First-principles data

| Compound | Space group | Case | Method | Remark | Result |
|---|---|---|---|---|---|
| tetragonal La₂Mg₃Sr | P4/mmm | (101) face, 15.1 Å film | DFT (PBEsol) | - | γ_surf 0.9 J/m² |
| monoclinic Hf₅N₅Zr | C2/m | neutral interstitial O atom, 44-atom cell, from the pure elements | AM05 | doubtful: it includes the strain energy of another functional's geometry | ΔEf -4.3 eV |
| cubic CoHfInNi | F4̄3m | - | AM05 | - | magnetization M 0.0 Bohr magnetons per atom |
| Ac2PH2Br | P-3m1 | - | HSEsol | - | calculated largest eigenvalue gap in the neighborhood of the Fermi level 2.159 eV; calculated E_gap (HOMO-LUMO) 2.159 eV |
| orthorhombic AlGa₃N₄ | Pmm2 | O at the N position (next to 1 Al and 3 Ga), 1 in 16 | HSE06 hybrid DFT | doubtful: it includes the strain energy of another functional's geometry | energy of substitution -0.3 eV |
| monoclinic Pb₇S₄Se₃ | C2/m | neutral Se-on-Pb antisite defect (site 4 of 4), 42-atom cell, from the pure elements | HSE06 hybrid DFT | - | ΔEf 2.3 eV |
| hexagonal AlCa₂Zn₃ | P6₃/mmc | (101̄0) face, 14.5 Å film | DFT (PBEsol) | - | calculated energy gap 0.0 eV |
| rhombohedral Ca₃LaNi₈ | R3m | neutral Ni vacancy (site 1 of 4), 36-atom cell, from the pure elements | SevenNet-0 (machine-learned potential) | - | ΔEf 1.4 eV |
| double perovskite AlCa₂NbO₆ | - | neutral O self-interstitial, 40-atom cell | RS-DDH | - | calculated largest eigenvalue gap in the neighborhood of the Fermi level 5.616 eV; calculated E_gap (HOMO-LUMO) 5.616 eV |
| monoclinic MoSi₈V₂W | P2/m | Ga at the Si position (next to 1 Mo, 5 Si, 2 V and 2 W), 1 in 16 | HSE12s+SOC | - | density of states within about 0.4 eV of the Fermi energy 0.295 states/eV per atom |
| delta′-NNb | - | W at the Nb position, 1 in 18 | BLYP | - | density of states within about 0.4 eV of the Fermi energy 0.189 states/eV per atom |
| MoCu3Se4 | P-43m | neutral Se-on-Mo antisite, 32-atom cell, from the pure elements | optB88-vdW | doubtful: it includes the strain energy of another functional's geometry | ΔEf 1.8 eV |
| tetragonal AlGa₂Ir₃ | P4/mmm | (101) face, 8.6 Å film | DFT (PBEsol) | - | γ_surf 2.3 J/m² |
| tetragonal La₄Se₃Sn | I4/mmm | (100) face, 6.1 Å film | HSE06 hybrid DFT | - | calculated energy gap 0.0 eV |
| trigonal Ca₂IrZn₆ | P3̄m1 | - | BLYP | - | density of states within about 0.4 eV of the Fermi energy 0.380 states/eV per atom |
| rhombohedral CoFe₂Mn₂ | R3m | (112̄0) face, 3.6 Å film | MEAM (force field) | - | γ_surf 2.0 J/m² |
| cubic AlMoNiTa | F4̄3m | - | r2SCAN meta-GGA | - | E_f -0.2 eV per atom |
| tetragonal Ge₄MoW | P4/mmm | (110) face, 7.0 Å film | r2SCAN meta-GGA | - | calculated energy gap 0.0 eV |
| Heusler Co₂FeGe | - | Sn at the Co position, 1 in 16 | optB88-vdW | doubtful: it includes the strain energy of another functional's geometry | energy of substitution 3.3 eV |
| rhombohedral As₂GeTe₄ | R3̄m | Cl at the Ge position, 1 in 4 | DFT-LDA | doubtful: it includes the strain energy of another functional's geometry | energy of substitution 0.0 eV |
| tetragonal AuMnZn₂ | I4̄m2 | neutral Zn-on-Mn antisite defect, 32-atom cell | DFT (PBEsol) | - | density of states within about 0.4 eV of the Fermi energy 0.403 states/eV per atom; spin polarization ratio near the Fermi energy -26.28 %; net spin magnetization integrated over the cell 25.1 μB; max. atomic spin moment ms 3.625 μB |
| monoclinic Be₂SSe₄Zn₃ | Cm | (010) face, 5.7 Å film | HISS | - | calculated minimum vertical band gap 3.716 eV |
| triclinic As₃B₄GaPSb | P1 | - | PET-OMAD-S (machine-learned potential) | - | G_VRH 83.67 GPa; E_Hill 202.2 GPa; largest normal-mode wavenumber at the simulation cell's Brillouin-zone center 699.2 cm⁻¹; alloy formation enthalpy from the I4̄ parent compounds GaB₄P₄Sb and GaB₄As₄Sb 1.553 meV/atom; polycrystalline Poisson's ratio ν (Hill average) 0.208; Vickers hardness (empirical model) 12.63 GPa |
| monoclinic AlLiO₆Si₂ | C2/c | (001) face, 9.8 Å film | r2SCAN meta-GGA | - | calculated energy gap 3.9 eV |
| AgCuGa2Se4 | I-4 | - | DFT (PBEsol) | - | elastic modulus C44 32.32 GPa; polycrystalline Poisson's ratio ν (Hill average) 0.336; longitudinal wave velocity of the polycrystalline aggregate 4.144 km/s; polycrystalline shear wave velocity 2.061 km/s; Debye temperature derived from elastic moduli 242.6 K |
| triclinic AlAsIn₅N₅ | P1 | Ga at the In position (site 3 of 5), 1 in 10 | DFT (PBEsol) | - | energy of substitution -0.2 eV |
| monoclinic La₅Sb₆Y | C2/m | (010) face, 13.6 Å film | DFT (PBEsol) | - | density of states within about 0.2 eV of the Fermi energy 0.289 states/eV per atom |
| monoclinic Al₃As₄In₂P | Cm | (010) face, 4.1 Å film | r²SCAN+SOC | doubtful: it includes the strain energy of another functional's geometry | γ_surf 0.6 J/m² |
| trigonal CoCu₂Ni₂ | P3̄m1 | - | EAM (force field) | - | lowest zone-center optical phonon frequency (negative if imaginary) 68.66 cm⁻¹ |
| monoclinic MnO₅Se₂ | C2/c | (001) face, 7.6 Å film | r²SCAN+rVV10 | doubtful: it includes the strain energy of another functional's geometry | γ_surf 0.4 J/m² |
| tetragonal CrV₈ | I4/mmm | (101) face, 11.1 Å film | HISS | - | density of states within about 0.2 eV of the Fermi energy 0.897 states/eV per atom |
| tetragonal MoNb₂Si₂ | P4/mbm | - | PET-OMat-S (machine-learned potential) | - | elastic modulus C44 131.7 GPa; polycrystalline Poisson's ratio ν (Hill average) 0.265; longitudinal wave velocity of the polycrystalline aggregate 6.953 km/s; polycrystalline shear wave velocity 3.933 km/s; Debye temperature derived from elastic moduli 521.7 K |